Computed values

Calculations on LuBiCl$_{6}$ (C2, No. 5) with r²SCAN+rVV10 yield a density of 4.18 g/cm3, a decomposition energy ΔE$_{d}$ (compound minus competing phases) of 8 meV atom⁻¹ and a cohesive energy of the solid of 3.79 eV atom⁻¹. With r²SCAN, we obtain for GdVWO$_{6}$ (P312, No. 149) (element: Li) a maximum strain on full Li insertion of 9.9 %, an average Li insertion potential of 1.25 V and a gravimetric capacity when filled with Li of 54 mAh/g. With GGA-PBE, we obtain for LuIr$_{3}$ (P6$_{3}$/mmc, No. 194) a density of 19.05 g/cm3, a decomposition energy ΔE$_{d}$ (compound minus competing phases) of 197 meV atom⁻¹, a cohesive energy of the solid of 6.95 eV atom⁻¹ and a total DOS at the Fermi energy of 1.04 per eV per atom. Calculations on NiAs-type vanadium monotelluride with r²SCAN yield a highest magnetic moment on any atom of 2.54 μ_B, a magnetization of 0.00 T and an energy advantage of parallel spin alignment over the best alternative arrangement of -151 meV per magnetic atom. With r²SCAN, we obtain for LaPtSn (P$\bar{6}$m2, No. 187) a formation enthalpy of -1.1 eV atom⁻¹. Calculations on K$_{2}$SrY$_{2}$Se$_{5}$ (P2/m, No. 10) with r²SCAN+rVV10 yield a formation enthalpy of -2.1 eV atom⁻¹. Calculations on Mn2ScNbO6 (R3) with r²SCAN+U yield a highest magnetic moment on any atom of 4.19 μ_B, a magnetization of 0.00 T and an energy advantage of parallel spin alignment over the best alternative arrangement of -26 meV per magnetic atom. Calculations on Ac$_{2}$AuTl (Fm$\bar{3}$m, No. 225) (spin-paired calculation) with r²SCAN yield a V/N of 32 Å³ per atom. With r²SCAN, we obtain for lithium tetraselenophosphate (I$\bar{4}$2m, No. 121) a formation enthalpy of -0.9 eV atom⁻¹. With r²SCAN+rVV10, we obtain for Li$_{6}$AsTeI (Cmcm, No. 63) a V/N of 22 Å³ per atom. Calculations on Sr$_{2}$LaOsO$_{6}$ (P2$_{1}$, No. 4) with r²SCAN yield a density of 6.80 g/cm3, a decomposition energy ΔE$_{d}$ (compound minus competing phases) of 4 meV atom⁻¹ and a cohesive energy of the solid of 5.93 eV atom⁻¹. With r²SCAN, we obtain for Ba4Sb2O9 (P63/mmc) a magnetic moment of 0.0 μB/atom. Calculations on Ag2CuNbSe4 (P-42m) with vdW-DF-cx yield a density of 5.52 g/cm3 and a decomposition energy ΔE$_{d}$ (compound minus competing phases) of 31 meV atom⁻¹. With r²SCAN, we obtain for Sr2Fe(CN)2 (Amm2) a density of 4.29 g/cm3, a cohesive energy of the solid of 5.08 eV atom⁻¹ and a total DOS at the Fermi energy of 0.208 per eV per atom. With r²SCAN+rVV10, we obtain for RbRuIF$_{5}$ (P2$_{1}$/m, No. 11) a V/N of 18 Å³ per atom. With r²SCAN+U, we obtain for MnTaWO6 (P42nm) a formation enthalpy of -2.6 eV atom⁻¹. Calculations on CsTaB2O6 (Pmn21) with r²SCAN+rVV10 yield a formation enthalpy of -2.8 eV atom⁻¹. Calculations on CsMo$_{2}$Cl$_{7}$ (P2$_{1}$/m, No. 11) with r²SCAN yield a formation enthalpy of -1.5 eV atom⁻¹. With r²SCAN, we obtain for ErScCuZn (P4/nmm, No. 129) a formation enthalpy of -0.3 eV atom⁻¹. Calculations on CaTi3O5 (Cmcm) with r²SCAN (remark: the magnetic order is undecided) yield a magnetic moment of 0.0 μB/atom. Calculations on CsMoCl$_{3}$ (C2/c, No. 15) with r²SCAN+U+rVV10 yield a density of 3.75 g/cm3 and a decomposition energy ΔE$_{d}$ (compound minus competing phases) of 126 meV atom⁻¹. Calculations on Zr$_{2}$WNiSi$_{2}$ (P$\bar{6}$2m, No. 189) with r²SCAN yield a density of 8.30 g/cm3, a decomposition energy ΔE$_{d}$ (compound minus competing phases) of 123 meV atom⁻¹, a cohesive energy of the solid of 6.24 eV atom⁻¹ and a total DOS at the Fermi energy of 0.22 per eV per atom. Calculations on Pa$_{2}$W$_{2}$O$_{11}$ (Cmm2, No. 35) with HSE yield a theoretical smallest direct band-gap energy E$_{g}$,dir of 4.00 eV. When KClO3 (P21/m) is measured, the density is 2320 kg/m³ (298 K). Calculations on monoclinic potassium chlorate (P2$_{1}$/m, No. 11) with r²SCAN yield a density of 2.39 g/cm3, a decomposition energy ΔE$_{d}$ (compound minus competing phases) of 105 meV atom⁻¹ and a cohesive energy of the solid of 2.94 eV atom⁻¹.